According to DFT (r2SCAN), LaCuSn (#194) has a r2SCAN electron-phonon resistivity at 300 K in the lowest-resistivity direction of 25.18 μΩ cm, a resistivity ratio of the least conductive to the most conductive direction at the r2SCAN level of 3.88, a r2SCAN electron-phonon resistivity at 77 K in the Ziman approximation of 6.52 μΩ cm, a temperature coefficient of resistivity (TCR) due to electron-phonon scattering at 300 K, calculated with r2SCAN of 0.35 % per K, a Drude momentum relaxation time at T = 300 K calculated with r²SCAN of 36.2 fs and a Drude plasma frequency calculated with r2SCAN of 2.01 eV.
According to DFT (r2SCAN), niobium monophosphide (#187) has a r2SCAN electron-phonon resistivity at 300 K in the lowest-resistivity direction of 14.54 μΩ cm, a resistivity ratio of the least conductive to the most conductive direction at the r2SCAN level of 2.2, a ρ$_{ph}$(77 K) from Ziman's resistivity formula of 1.82 μΩ cm, a temperature coefficient of resistivity (TCR) due to electron-phonon scattering at 300 K, calculated with r2SCAN of 0.42 % per K, a Drude momentum relaxation time at T = 300 K calculated with r²SCAN of 44.5 fs and a Drude plasma frequency calculated with r2SCAN of 2.19 eV.
At the DFT (r2SCAN) level, rock-salt lutetium monosulfide (#225) shows a r2SCAN electron-phonon resistivity at 300 K in the lowest-resistivity direction of 26.72 μΩ cm.
According to DFT (r2SCAN), NbV$_2$ (#227) has a r2SCAN electron-phonon resistivity at 300 K in the lowest-resistivity direction of 99.77 μΩ cm, a resistivity ratio of the least conductive to the most conductive direction at the r2SCAN level of 1, a r2SCAN electron-phonon resistivity at 77 K in the Ziman approximation of 12.55 μΩ cm, a temperature coefficient of resistivity (TCR) due to electron-phonon scattering at 300 K, calculated with r2SCAN of 0.38 % per K, a Drude momentum relaxation time at T = 300 K calculated with r²SCAN of 4.7 fs and a Drude plasma frequency calculated with r2SCAN of 3.24 eV.
According to DFT (r2SCAN), NaFe$_2$Al$_6$Si$_3$ (#191) has a r2SCAN electron-phonon resistivity at 300 K in the lowest-resistivity direction of 21.23 μΩ cm, a resistivity ratio of the least conductive to the most conductive direction at the r2SCAN level of 1.03, a r2SCAN electron-phonon resistivity at 77 K in the Ziman approximation of 2.07 μΩ cm, a temperature coefficient of resistivity (TCR) due to electron-phonon scattering at 300 K, calculated with r2SCAN of 0.40 % per K, a Drude momentum relaxation time at T = 300 K calculated with r²SCAN of 19.9 fs and a Drude plasma frequency calculated with r2SCAN of 3.36 eV.
At the DFT (r2SCAN) level, Li2LaAl4 (R-3m) shows a r2SCAN electron-phonon resistivity at 300 K in the lowest-resistivity direction of 31.35 μΩ cm, a resistivity ratio of the least conductive to the most conductive direction at the r2SCAN level of 1.01, a r2SCAN electron-phonon resistivity at 77 K in the Ziman approximation of 5.14 μΩ cm, a temperature coefficient of resistivity (TCR) due to electron-phonon scattering at 300 K, calculated with r2SCAN of 0.367 % per K, a Drude momentum relaxation time at T = 300 K calculated with r²SCAN of 11.1 fs and a Drude plasma frequency calculated with r2SCAN of 3.75 eV.
At the DFT (r2SCAN) level, rock-salt scandium monoantimonide (#225) shows a r2SCAN electron-phonon resistivity at 300 K in the lowest-resistivity direction of 16.82 μΩ cm, a resistivity ratio of the least conductive to the most conductive direction at the r2SCAN level of 1, a r2SCAN electron-phonon resistivity at 77 K in the Ziman approximation of 2.23 μΩ cm, a temperature coefficient of resistivity (TCR) due to electron-phonon scattering at 300 K, calculated with r2SCAN of 0.37 % per K, a Drude momentum relaxation time at T = 300 K calculated with r²SCAN of 42.0 fs and a Drude plasma frequency calculated with r2SCAN of 2.63 eV.
At the DFT (r2SCAN) level, RbPtAs (#198) shows a r2SCAN electron-phonon resistivity at 300 K in the lowest-resistivity direction of 46.34 μΩ cm, a resistivity ratio of the least conductive to the most conductive direction at the r2SCAN level of 1, a r2SCAN electron-phonon resistivity at 77 K in the Ziman approximation of 8.19 μΩ cm, a temperature coefficient of resistivity (TCR) due to electron-phonon scattering at 300 K, calculated with r2SCAN of 0.356 % per K, a Drude momentum relaxation time at T = 300 K calculated with r²SCAN of 17.9 fs and a Drude plasma frequency calculated with r2SCAN of 2.43 eV.
According to DFT (r2SCAN), BaRh$_2$Al$_9$ (#191) has a r2SCAN electron-phonon resistivity at 300 K in the lowest-resistivity direction of 10.95 μΩ cm, a resistivity ratio of the least conductive to the most conductive direction at the r2SCAN level of 2.16, a r2SCAN electron-phonon resistivity at 77 K in the Ziman approximation of 2.41 μΩ cm, a temperature coefficient of resistivity (TCR) due to electron-phonon scattering at 300 K, calculated with r2SCAN of 0.38 % per K, a τ$_{Drude}$(300 K) of 24.5 fs and a Drude plasma frequency calculated with r2SCAN of 3.42 eV.
At the DFT (r2SCAN) level, CsCl-type TiRu shows a r2SCAN electron-phonon resistivity at 300 K in the lowest-resistivity direction of 5.21 μΩ cm, a resistivity ratio of the least conductive to the most conductive direction at the r2SCAN level of 1, a r2SCAN electron-phonon resistivity at 77 K in the Ziman approximation of 0.47 μΩ cm, a temperature coefficient of resistivity (TCR) due to electron-phonon scattering at 300 K, calculated with r2SCAN of 0.40 % per K, a Drude momentum relaxation time at T = 300 K calculated with r²SCAN of 42.0 fs and a Drude plasma frequency calculated with r2SCAN of 4.73 eV.
According to DFT (r2SCAN), ThPa$_3$Co$_4$Sn$_4$ (#215) has a r2SCAN electron-phonon resistivity at 300 K in the lowest-resistivity direction of 220.98 μΩ cm, a resistivity ratio of the least conductive to the most conductive direction at the r2SCAN level of 1, a r2SCAN electron-phonon resistivity at 77 K in the Ziman approximation of 49.83 μΩ cm, a temperature coefficient of resistivity (TCR) due to electron-phonon scattering at 300 K, calculated with r2SCAN of 0.34 % per K, a Drude momentum relaxation time at T = 300 K calculated with r²SCAN of 5.4 fs and a Drude plasma frequency calculated with r2SCAN of 2.02 eV.
At the DFT (r2SCAN) level, C15 Laves phase BaPd$_2$ shows a r2SCAN electron-phonon resistivity at 300 K in the lowest-resistivity direction of 37.21 μΩ cm.
According to DFT (r2SCAN), LiNiZn$_2$ (#225) has a r2SCAN electron-phonon resistivity at 300 K in the lowest-resistivity direction of 5.31 μΩ cm, a resistivity ratio of the least conductive to the most conductive direction at the r2SCAN level of 1, a ρ$_{ph}$(77 K) from Ziman's resistivity formula of 0.85 μΩ cm, a temperature coefficient of resistivity (TCR) due to electron-phonon scattering at 300 K, calculated with r2SCAN of 0.37 % per K, a Drude momentum relaxation time at T = 300 K calculated with r²SCAN of 15.0 fs and a Drude plasma frequency calculated with r2SCAN of 7.84 eV.
At the DFT (r2SCAN) level, B2 YRh (#221) shows a r2SCAN electron-phonon resistivity at 300 K in the lowest-resistivity direction of 5.92 μΩ cm, a resistivity ratio of the least conductive to the most conductive direction at the r2SCAN level of 1, a r2SCAN electron-phonon resistivity at 77 K in the Ziman approximation of 1.13 μΩ cm, a temperature coefficient of resistivity (TCR) due to electron-phonon scattering at 300 K, calculated with r2SCAN of 0.35 % per K, a τ$_{Drude}$(300 K) of 39.2 fs and a Drude plasma frequency calculated with r2SCAN of 4.59 eV.
At the DFT (r2SCAN) level, GaTh$_3$Se$_3$ (#221) shows a r2SCAN electron-phonon resistivity at 300 K in the lowest-resistivity direction of 30.80 μΩ cm, a resistivity ratio of the least conductive to the most conductive direction at the r2SCAN level of 1, a r2SCAN electron-phonon resistivity at 77 K in the Ziman approximation of 5.43 μΩ cm, a temperature coefficient of resistivity (TCR) due to electron-phonon scattering at 300 K, calculated with r2SCAN of 0.35 % per K, a Drude momentum relaxation time at T = 300 K calculated with r²SCAN of 25.4 fs and a Drude plasma frequency calculated with r2SCAN of 2.50 eV.
At the DFT (r2SCAN) level, LiNiSb$_2$ (#164) shows a r2SCAN electron-phonon resistivity at 300 K in the lowest-resistivity direction of 11.36 μΩ cm.
According to DFT (r2SCAN), rock-salt scandium monoarsenide has a r2SCAN electron-phonon resistivity at 300 K in the lowest-resistivity direction of 18.04 μΩ cm, a resistivity ratio of the least conductive to the most conductive direction at the r2SCAN level of 1, a ρ$_{ph}$(77 K) from Ziman's resistivity formula of 1.77 μΩ cm, a temperature coefficient of resistivity (TCR) due to electron-phonon scattering at 300 K, calculated with r2SCAN of 0.39 % per K, a Drude momentum relaxation time at T = 300 K calculated with r²SCAN of 40.3 fs and a Drude plasma frequency calculated with r2SCAN of 2.60 eV.
At the DFT (r2SCAN) level, CaIrGeH (#129) shows a r2SCAN electron-phonon resistivity at 300 K in the lowest-resistivity direction of 22.57 μΩ cm, a resistivity ratio of the least conductive to the most conductive direction at the r2SCAN level of 2.51, a r2SCAN electron-phonon resistivity at 77 K in the Ziman approximation of 4.85 μΩ cm, a temperature coefficient of resistivity (TCR) due to electron-phonon scattering at 300 K, calculated with r2SCAN of 0.37 % per K, a τ$_{Drude}$(300 K) of 18.8 fs and a Drude plasma frequency calculated with r2SCAN of 3.03 eV.
At the DFT (r2SCAN) level, CaYCdIn (F-43m) shows a r2SCAN electron-phonon resistivity at 300 K in the lowest-resistivity direction of 20.24 μΩ cm, a resistivity ratio of the least conductive to the most conductive direction at the r2SCAN level of 1, a r2SCAN electron-phonon resistivity at 77 K in the Ziman approximation of 4.09 μΩ cm, a temperature coefficient of resistivity (TCR) due to electron-phonon scattering at 300 K, calculated with r2SCAN of 0.346 % per K, a Drude momentum relaxation time at T = 300 K calculated with r²SCAN of 15.3 fs and a Drude plasma frequency calculated with r2SCAN of 3.98 eV.
At the DFT (r2SCAN) level, Nb$_3$Ru (#123) shows a r2SCAN electron-phonon resistivity at 300 K in the lowest-resistivity direction of 8.03 μΩ cm, a resistivity ratio of the least conductive to the most conductive direction at the r2SCAN level of 1.28, a ρ$_{ph}$(77 K) from Ziman's resistivity formula of 1.05 μΩ cm, a temperature coefficient of resistivity (TCR) due to electron-phonon scattering at 300 K, calculated with r2SCAN of 0.38 % per K, a Drude momentum relaxation time at T = 300 K calculated with r²SCAN of 15.5 fs and a Drude plasma frequency calculated with r2SCAN of 6.03 eV.
At the DFT (r2SCAN) level, SrRu$_2$P$_2$ (#139) shows a r2SCAN electron-phonon resistivity at 300 K in the lowest-resistivity direction of 22.21 μΩ cm, a resistivity ratio of the least conductive to the most conductive direction at the r2SCAN level of 1.13, a r2SCAN electron-phonon resistivity at 77 K in the Ziman approximation of 3.45 μΩ cm, a temperature coefficient of resistivity (TCR) due to electron-phonon scattering at 300 K, calculated with r2SCAN of 0.38 % per K, a τ$_{Drude}$(300 K) of 14.7 fs and a Drude plasma frequency calculated with r2SCAN of 3.80 eV.
At the DFT (r2SCAN) level, Zr$_2$AsTe (#194) shows a r2SCAN electron-phonon resistivity at 300 K in the lowest-resistivity direction of 33.03 μΩ cm, a resistivity ratio of the least conductive to the most conductive direction at the r2SCAN level of 2.14, a r2SCAN electron-phonon resistivity at 77 K in the Ziman approximation of 7.35 μΩ cm, a temperature coefficient of resistivity (TCR) due to electron-phonon scattering at 300 K, calculated with r2SCAN of 0.35 % per K, a Drude momentum relaxation time at T = 300 K calculated with r²SCAN of 8.1 fs and a Drude plasma frequency calculated with r2SCAN of 3.87 eV.
At the DFT (r2SCAN) level, NaLi3O (R3m) shows a r2SCAN electron-phonon resistivity at 300 K in the lowest-resistivity direction of 8.10 μΩ cm, a resistivity ratio of the least conductive to the most conductive direction at the r2SCAN level of 43.53, a ρ$_{ph}$(77 K) from Ziman's resistivity formula of 1.45 μΩ cm, a temperature coefficient of resistivity (TCR) due to electron-phonon scattering at 300 K, calculated with r2SCAN of 0.41 % per K, a Drude momentum relaxation time at T = 300 K calculated with r²SCAN of 23.4 fs and a Drude plasma frequency calculated with r2SCAN of 4.17 eV.
According to DFT (r2SCAN), Sc$_2$GeTe (#166) has a r2SCAN electron-phonon resistivity at 300 K in the lowest-resistivity direction of 23.86 μΩ cm, a resistivity ratio of the least conductive to the most conductive direction at the r2SCAN level of 1.06, a r2SCAN electron-phonon resistivity at 77 K in the Ziman approximation of 3.03 μΩ cm, a temperature coefficient of resistivity (TCR) due to electron-phonon scattering at 300 K, calculated with r2SCAN of 0.38 % per K, a Drude momentum relaxation time at T = 300 K calculated with r²SCAN of 42.8 fs and a Drude plasma frequency calculated with r2SCAN of 2.17 eV.
According to DFT (r2SCAN), SrPtGa$_3$ (#63) has a r2SCAN electron-phonon resistivity at 300 K in the lowest-resistivity direction of 20.96 μΩ cm, a resistivity ratio of the least conductive to the most conductive direction at the r2SCAN level of 1.37, a r2SCAN electron-phonon resistivity at 77 K in the Ziman approximation of 4.37 μΩ cm, a temperature coefficient of resistivity (TCR) due to electron-phonon scattering at 300 K, calculated with r2SCAN of 0.352 % per K, a Drude momentum relaxation time at T = 300 K calculated with r²SCAN of 12.1 fs and a Drude plasma frequency calculated with r2SCAN of 4.13 eV.
According to DFT (r2SCAN), CrB-type niobium monoboride has a r2SCAN electron-phonon resistivity at 300 K in the lowest-resistivity direction of 8.37 μΩ cm, a resistivity ratio of the least conductive to the most conductive direction at the r2SCAN level of 1.53, a r2SCAN electron-phonon resistivity at 77 K in the Ziman approximation of 0.62 μΩ cm, a temperature coefficient of resistivity (TCR) due to electron-phonon scattering at 300 K, calculated with r2SCAN of 0.46 % per K, a Drude momentum relaxation time at T = 300 K calculated with r²SCAN of 21.0 fs and a Drude plasma frequency calculated with r2SCAN of 4.90 eV.
At the DFT (r2SCAN) level, MgNiAs (#216) shows a r2SCAN electron-phonon resistivity at 300 K in the lowest-resistivity direction of 16.15 μΩ cm, a resistivity ratio of the least conductive to the most conductive direction at the r2SCAN level of 1, a r2SCAN electron-phonon resistivity at 77 K in the Ziman approximation of 2.58 μΩ cm, a temperature coefficient of resistivity (TCR) due to electron-phonon scattering at 300 K, calculated with r2SCAN of 0.36 % per K, a Drude momentum relaxation time at T = 300 K calculated with r²SCAN of 9.4 fs and a Drude plasma frequency calculated with r2SCAN of 5.69 eV.
According to DFT (r2SCAN), ThBeSi (#194) has a r2SCAN electron-phonon resistivity at 300 K in the lowest-resistivity direction of 10.81 μΩ cm, a resistivity ratio of the least conductive to the most conductive direction at the r2SCAN level of 1.42, a r2SCAN electron-phonon resistivity at 77 K in the Ziman approximation of 1.41 μΩ cm, a temperature coefficient of resistivity (TCR) due to electron-phonon scattering at 300 K, calculated with r2SCAN of 0.41 % per K, a Drude momentum relaxation time at T = 300 K calculated with r²SCAN of 40.1 fs and a Drude plasma frequency calculated with r2SCAN of 3.19 eV.
According to DFT (r2SCAN), ThNi2Si2 (I4/mmm) has a r2SCAN electron-phonon resistivity at 300 K in the lowest-resistivity direction of 11.81 μΩ cm, a resistivity ratio of the least conductive to the most conductive direction at the r2SCAN level of 2.02, a r2SCAN electron-phonon resistivity at 77 K in the Ziman approximation of 2.79 μΩ cm, a temperature coefficient of resistivity (TCR) due to electron-phonon scattering at 300 K, calculated with r2SCAN of 0.37 % per K, a Drude momentum relaxation time at T = 300 K calculated with r²SCAN of 12.1 fs and a Drude plasma frequency calculated with r2SCAN of 4.76 eV.
At the DFT (r2SCAN) level, MgRh2Al (Fm-3m) shows a r2SCAN electron-phonon resistivity at 300 K in the lowest-resistivity direction of 2.83 μΩ cm, a resistivity ratio of the least conductive to the most conductive direction at the r2SCAN level of 1, a ρ$_{ph}$(77 K) from Ziman's resistivity formula of 0.36 μΩ cm, a temperature coefficient of resistivity (TCR) due to electron-phonon scattering at 300 K, calculated with r2SCAN of 0.381 % per K, a Drude momentum relaxation time at T = 300 K calculated with r²SCAN of 43.9 fs and a Drude plasma frequency calculated with r2SCAN of 6.28 eV.
According to DFT (r2SCAN), La$_2$H$_5$ (#123) has a r2SCAN electron-phonon resistivity at 300 K in the lowest-resistivity direction of 54.84 μΩ cm, a resistivity ratio of the least conductive to the most conductive direction at the r2SCAN level of 2.43, a r2SCAN electron-phonon resistivity at 77 K in the Ziman approximation of 12.13 μΩ cm, a phonon-limited TCR at 300 K of 0.399 % per K, a Drude momentum relaxation time at T = 300 K calculated with r²SCAN of 11.6 fs and a Drude plasma frequency calculated with r2SCAN of 2.48 eV.
At the DFT (r2SCAN) level, CaPtN (#131) shows a r2SCAN electron-phonon resistivity at 300 K in the lowest-resistivity direction of 3.27 μΩ cm, a resistivity ratio of the least conductive to the most conductive direction at the r2SCAN level of 40.08, a r2SCAN electron-phonon resistivity at 77 K in the Ziman approximation of 0.63 μΩ cm, a temperature coefficient of resistivity (TCR) due to electron-phonon scattering at 300 K, calculated with r2SCAN of 0.42 % per K, a τ$_{Drude}$(300 K) of 41.1 fs and a Drude plasma frequency calculated with r2SCAN of 4.95 eV.